Computed values

Q: What does PBEsol + Boltzmann transport with a constant mean free path give for hexagonal Y-Pd-Pb compound YPdPb [P-62m] (r²SCAN geometry) (remark: the same calculation in r2SCAN missed its lab check; so anisotropic that a polycrystal's value can lie far from the mean)?
A: The Hall carrier density at 295 K from the absolute value of the average Hall coefficient is 0.759 ×10²² cm⁻³ and the μH/λ at 295 K (mean free path λ in nm) is 3.12 cm2/V·s.